C interstitial at the asymmetric Σ27 (1 4̄ 1)/(1̄1 4̄ 5) grain boundary in bcc Mo (θ = 35.4°), site 64 of 67, sorted from most to least stable with an ML potential, 0.79 solute atoms nm⁻² / RPBE (remark: not checked against measurements) / E_seg relative to the most stable site in bulk Mo (negative if bound) -0.26 eV
interstitial H near the interface of pseudomorphic Ge on Si(001), 2.7 Å into the Si from interface 1, bonded to 1 Ge + 1 Si at charge +1, bonded to 1 Si at charge -1 / TASK (remark: one site in one model; one charge is only metastable; the same calculation in HSE06 missed its lab check) / 0/-1 trap level above the germanium valence band edge -0.54 eV
CaH⁻ formation by electron attachment to gas-phase CaH₂ with loss of a neutral hydrogen atom / PBE0-D3(BJ)//ωB97X-D3(BJ) (remark: not checked against measurements) / thermochemical onset at 0 K 1.56 eV
InGaZnO₄ in the amorphous phase, O atom (bonded to 1 In, 1 Ga and 1 Zn at 1.79 to 2.09 Å), defect-free quenched configuration #1 / r2SCAN with semicore states (remark: such values missed their lab check; a learned potential made the glass) / C_Q (e²qQ/h) of ¹⁷O 4.95 MHz
Si(111) with one Si-H bond per outermost atom, of which 0.9 per nm² are converted to Si-Cl, recoil ejection of Cl from the surface, outermost Cl coordinated to 1 Si of the surface, one run after a 4.894 eV kick straight out along the normal, lateral cell area 1.15 nm², 0 K / r2SCAN molecular dynamics / restoring force on the chlorine atom at t = 10.29 fs 2.59 eV/Å / restoring force on the chlorine atom at t = 22.83 fs 2.22 eV/Å / restoring force on the chlorine atom at t = 38.23 fs 1.67 eV/Å / restoring force on the chlorine atom at t = 55.83 fs 0.92 eV/Å / restoring force on the chlorine atom at t = 80.03 fs 0.33 eV/Å
single-layer SnS₂ stacked on polar single-layer Ga₂S₃ with the α-In₂Se₃ structure, 1×1 polar layer strained to the 1×1 SnS₂ lattice, with its polarization and tetrahedrally coordinated side toward the overlayer / optB86b-vdW (remark: not checked against measurements) / valence band discontinuity (Ev of SnS₂ minus Ev of the polar layer) -1.177 eV / valence band maximum of SnS₂ relative to the vacuum level below the polar layer -8.199 eV / energy of the SnS₂ conduction band minimum minus that of the polar layer -1.430 eV / E_CBM(SnS₂) − E_vac(below the polar layer) -6.666 eV
SiHI₃(a) → SiI₃(a) + H(a) on the Si-terminated (101̄2) face of TaSi₂ / optB88-vdW//rev-vdW-DF2 (remark: the same calculation in rev-vdW-DF2 missed its lab check) / forward barrier Ea,fwd, referenced to the adsorbed reactant 0.19 eV / ETS − E(gas-phase reactant) -0.58 eV
gaseous WCl5(NH2), name: amidopentachlorotungsten / binary-encounter-Bethe (BEB) theory on Hartree-Fock orbitals with an ωB97M-V threshold (remark: not checked against measurements; Hartree-Fock's electronic state may differ from DFT's) / total electron ionization cross section at 12 eV 0.185 Å² / total electron ionization cross section at 15 eV 2.11 Å² / total electron ionization cross section at 20 eV 7.10 Å² / total electron ionization cross section at 30 eV 14.1 Å² / total electron ionization cross section at 50 eV 19.9 Å² / total electron ionization cross section at 70 eV 21.1 Å²
α-cristobalite SiO₂(101) slab terminated by 4.9 single Si–OH groups per nm² of surface, etch step (*NH)(*O)2SiF + H2O(g) → (*NH)(*O)SiF(OH) + *OH (H2O breaking the Si-O back bond; NH in place of one of the site's O neighbours), 1.63 nm² slab model / HSE06-D3(BJ)//r2SCAN+rVV10 with a ωB97M-V cluster correction (remark: not checked against measurements) / energy of adsorption before reaction (negative = favourable) -0.65 eV / ΔE (separated reactants → product) 0.02 eV
added nitrogen atom in amorphous TaN, 1.95, 2.06 and 2.09 Å from nearby tantalum atoms, at the highest TS of one cell's lowest-barrier percolating path / r²SCAN (remark: a learned potential made the glass; no mode is imaginary here, as the unstable one also moves the host) / N vib. freq. (lowest of 3, fixed host) 227 cm^-1 / ν2 of N (fixed host, ν1 ≤ ν2 ≤ ν3) 557 cm^-1 / ν_max of the three N modes (host fixed) 661 cm^-1
oxygen vacancy (V_O) in amorphous indium gallium zinc oxide with In:Ga:Zn = 1:2:1, simulation cell of 171 atoms, sample ID 6 / HISS + transition-state theory with r2SCAN prefactors (remark: a learned potential made the glass; not checked against measurements) / common logarithm of the defect's effective diffusion coefficient in cm² s⁻¹, 100 °C, EF = EC, trapping at charge 0 included -28.7 / common logarithm of the defect's effective diffusion coefficient in cm² s⁻¹, 200 °C, EF = EC, trapping at charge 0 included -22.7 / common logarithm of the defect's effective diffusion coefficient in cm² s⁻¹, 300 °C, EF = EC, trapping at charge 0 included -18.8 / common logarithm of the defect's effective diffusion coefficient in cm² s⁻¹, 400 °C, EF = EC, trapping at charge 0 included -16.0
the reaction RuF* → Ru* + F* on Ru/Si-terminated CsCl-type RuSi(110) / rev-vdW-DF2 (remark: this method missed its lab check) / forward barrier Ea,fwd, referenced to the adsorbed reactant 0.77 eV
electron-attachment-induced cleavage of vapor-phase PHF into neutral PH and the atomic fluorine anion / CCSD(T)//ωB97X-D3(BJ) (remark: not checked against measurements) / thermochemical onset at 0 K 1.29 eV
OSG network (SiCOH) of composition Si₃₂C₁₆O₄₈H₃₂ whose bridging units are 25% CH₂, reaction Si-O + HBr → Si-Br + H-O of one molecule with one Si-O bond, averaged over 3 representative bonds / r2SCAN on r2SCAN+rVV10 geometries (remark: the same calculation in r2SCAN+rVV10 missed its lab check on reaction energies; the glass is a bond-switching model; at some sites the attacked bond doesn't fully break) / ΔEr with respect to the isolated gas molecule and the empty glass host (exothermic if < 0) 1.39 eV
NO adsorbed on the Al/Rh termination of RhAl(110) / r2SCAN+rVV10//rev-vdW-DF2 (remark: the same calculation in rev-vdW-DF2 missed its lab check) / chemisorption or physisorption energy (negative if bound) -1.65 eV / E_f [NH₃(g)/H₂O(g)/H₂(g) reference] 2.81 eV
breakdown of CHOH already adsorbed on tungsten (110) into CH* and OH* / rev-vdW-DF2 (remark: not checked against measurements) / ΔE_rxn (species adsorbed separately) -2.23 eV
SiC in P63mc, slip by 1/3[2-1-10] on (0001), 4H polytype, in the shuffle set / PBEsol on r2SCAN geometries (remark: not checked against measurements) / unstable stacking fault energy γ_usf with relaxation only normal to the slip plane 3876 mJ/m²
TiN(100) (clean surface), reaction AlHMe2 → C2H6Al* + H* (by C-H scission, on the surface's metal atoms; AlHMe2 = hydridodimethylaluminium), slab cell with a surface area of 1.16 nm² / r2SCAN+rVV10 / C–H separation at the saddle point for the bond that breaks 1.79 Å / lower bound on the imaginary frequency along the reaction coordinate at the transition state 839 cm^-1 / ZPE contribution to the energy of the transition state measured from the separated reactants -0.05 eV
Si–O bond-breaking reaction of the SiO₂ model cluster Si(OSiH₃)₂(OH)-OSiH₃ with HF and AcOH in water, 3 more waters included explicitly, 1 mol dm⁻³ etchant with its components already associated, proceeds associatively / r2SCAN-D4/SMD//B3LYP-D4 (remark: this method missed its lab check) / Gibbs energy change ΔG for forming the prereaction complex from the separated reactants at 25 °C 14.7 kJ/mol / activation free energy ΔG‡ from the isolated reactants to TS1 at 25 °C (H transfer with formation of the Si-F bond) 42.5 kJ/mol / Gibbs energy change from the separated reactants to the first intermediate (adduct) at 25 °C 31.4 kJ/mol / ΔG(IM2) relative to isolated reactants (adduct, T = 25 °C) 40.5 kJ/mol / free energy of the product complex with respect to the isolated reactants at 25 °C 17.1 kJ/mol
Xe + Ba system (two neutral atoms in free space), lowest state found, referenced to the free atoms / scalar-relativistic MP2 (remark: not checked against measurements) / interaction energy ΔE_int at 4 Å 0.083 eV / interaction energy ΔE_int at 4.4 Å 0.023 eV
aqueous cleavage of the Si-C bond of Si(OH)3-CH2SiH3 (a cluster model of SiC or SiCO) by water (helped by ethylenediamine), plus 3 explicit H2O, etchant conc. 1 M, proceeding associatively / r2SCAN-D4/SMD//B3LYP-D4 (remark: this method missed its lab check) / Gibbs energy change ΔG for forming the prereaction complex from the separated reactants at 25 °C -3.4 kJ/mol / activation free energy ΔG‡ from the isolated reactants to TS1 at 25 °C (H transfer with formation of the Si-O bond) 52.8 kJ/mol / G_rel of the intermediate (adduct, 25 °C, separated reactants as reference) 44.6 kJ/mol / Gibbs free energy of TS2 (Si–C bond cleavage with H transfer) relative to the separated reactants at 25 °C 107.3 kJ/mol / free energy of the product complex with respect to the isolated reactants at 25 °C -86.0 kJ/mol
ordered Hf₀.₅Zr₀.₅O₂ in Pc, hafnium-site titanium, polar orthorhombic phase, Hf and Zr in alternate (001) planes, charge -2, spin 1, about C1 symmetry, nucleus: Hf with 7 O at 2.06 to 2.29 Å, 3.53 Å from the atom with the most spin / PBEsol on HSE06 geometries / integrated spin magnetization in the atom's Voronoi volume 0.004 electrons
C₃H₅NO₂S²⁻ dissolved in water, singlet; ligand, in any protonation state: L-cysteinate / ωB97M-V/SMD//B3LYP-D4 with 12 explicit outer waters / mean net charge of the outer water shell from IAO population analysis -0.77 e
atomic titanium adsorbed on a freestanding buckled honeycomb monolayer of antimony / rev-vdW-DF2 (remark: not checked against measurements) / binding energy of the free neutral atom to the sheet (positive if bound) 3.84 eV
D0c AlPt₃, DFT-r2SCAN optimised crystal structure / HSE06 + Boltzmann transport with a constant relaxation time (remark: the same calculation in r2SCAN missed its lab check on Hall coefficients for a constant mean free path; the lattice has imaginary phonons at 295 K in one or more functionals; the mean Hall coefficient's sign depends on the scattering that is assumed) / ordinary Hall coefficient R0 at 295 K in a weak field parallel to a (negative for electron-like carriers) 0.682 ×10⁻¹⁰ m³/C / weak-field ordinary Hall constant at 295 K for a c-axis field (positive if hole-like) 2.07 ×10⁻¹⁰ m³/C / directional mean of the ordinary Hall coefficient for ωcτ ≪ 1 at 295 K (RH < 0 for electrons) 1.15 ×10⁻¹⁰ m³/C
SbBr3 adsorbed on bare Cu(111), coverage 1.14 per nm², reacted: split into Sb (on Cu) and 3 × Br (on Cu), 3 Br-Sb bonds opened / vdW-DF2 (remark: the same calculation in r2SCAN+rVV10 missed its lab check; other products may be lower) / reactive adsorption energy relative to the gas-phase molecule (negative = exothermic) -2.24 eV
gas-phase reaction Al(CH3CH(CH2)CH3)2F → Al(CH3CH(CH2)CH3)2 + F / r2SCAN+rVV10//PBE0-D3(BJ) (remark: not checked against measurements) / ΔH_rxn at 298 K 662.0 kJ/mol
AlAu in P2₁/m, gold self-interstitial, β = 92° / RPBE + dilute-defect thermodynamics (remark: not checked against measurements) / effective energy of formation of the defect at low temperature, stoichiometric crystal 1.70 eV
reaction SiH₃CH₃* → CH₃* + SiH₃* on Si-terminated MnP-type RhSi(011) (axes b < a < c) / RPBE//rev-vdW-DF2 (remark: the reactant is unbound in this method, so this means little) / forward barrier Ea,fwd, referenced to the adsorbed reactant 1.95 eV
CH₃NCH₂ adsorbate on γ-phase TiAl(110) with Al termination / r2SCAN+rVV10//rev-vdW-DF2 (remark: the same calculation in rev-vdW-DF2 missed its lab check on binding energies; the slab's lower magnetic state isn't used) / harmonic Gibbs free energy of adsorption at 10 Pa and 200 °C -0.29 eV / harmonic Gibbs free energy of adsorption at 10 Pa and 300 °C -0.01 eV / harmonic Gibbs free energy of adsorption at 10 Pa and 400 °C 0.27 eV
Al₃Nb (niobium trialuminide) in I4/mmm, Nb_Al antisite paired with an Al interstitial, most stable of the geometries considered, tetragonal D0_22 (tI8) lattice / r²SCAN / ΔV_rel, 108-site supercell 27.7 Å^3
Ru(EtCp)(dmpd) adsorbed on Ru(0001) precovered with 3.8 NH per nm², 1.59 nm² cell, dmpd: 2,4-dimethylpentadienyl / rev-vdW-DF2 / Bader charge on the adsorbate (net) -0.09 e / ΔWF on adsorption -0.70 eV / highest harmonic wavenumber of the adsorbate 3139 cm^-1